DFT results

* the reaction Ru(CH3)Cp(CO)2(g) + 14 O3(g) → Ru(s) + 8 CO2(g) + 4 H2(g) + 14 O2(g): rev-vdW-DF2 (remark: this method missed its lab check, putting depositions too far uphill) electronic energy change of the reaction, ΔE -47.01 eV, reaction Gibbs energy at 200 °C with all gaseous species at partial pressures of 1 bar -54.34 eV, reaction Gibbs energy at 300 °C with all gaseous species at partial pressures of 1 bar -55.78 eV, reaction Gibbs energy at 400 °C with all gaseous species at partial pressures of 1 bar -57.20 eV
* reaction Ni(tmeda)Cl2(g) + 5/4 Si2H6(g) → NiSi2(s) + tmeda(g) + 1/2 SiCl4(g) + 15/4 H2(g), tmeda: tetramethylethylenediamine: optB88-vdW//rev-vdW-DF2 (remark: this method missed its lab check, putting depositions too far uphill) electronic energy change of the reaction, ΔE -2.07 eV, reaction Gibbs energy at 200 °C with all gaseous species at partial pressures of 1 bar -3.91 eV, reaction Gibbs energy at 300 °C with all gaseous species at partial pressures of 1 bar -4.25 eV, reaction Gibbs energy at 400 °C with all gaseous species at partial pressures of 1 bar -4.58 eV
* reaction 1/2 [IrCl3]2(g) + 1/2 (CH3)2NNH2(g) → Ir(s) + HCN(g) + 3 HCl(g): optB88-vdW//rev-vdW-DF2 (remark: this method missed its lab check, putting depositions too far uphill) electronic energy change of the reaction, ΔE -0.28 eV, reaction Gibbs energy at 200 °C with all gaseous species at partial pressures of 1 bar -2.67 eV, reaction Gibbs energy at 300 °C with all gaseous species at partial pressures of 1 bar -3.09 eV, reaction Gibbs energy at 400 °C with all gaseous species at partial pressures of 1 bar -3.50 eV
* the reaction 3 MoO2Cl2(g) + 5 Si2Cl6(g) + 6 H2(g) → Mo3Si(s) + 9 SiCl4(g) + 6 H2O(g): r2SCAN+rVV10//rev-vdW-DF2 (remark: this method missed its lab check, putting depositions too far uphill) electronic energy change of the reaction, ΔE -5.91 eV, reaction Gibbs energy at 200 °C with all gaseous species at partial pressures of 1 bar -5.39 eV, reaction Gibbs energy at 300 °C with all gaseous species at partial pressures of 1 bar -5.46 eV, reaction Gibbs energy at 400 °C with all gaseous species at partial pressures of 1 bar -5.51 eV